## orthorhombic ordered Ge0.5Si0.5O2 [Cmmm], uniaxial [100] strain of -1.6%
PBEsol results
volume: 8.5 Å³/atom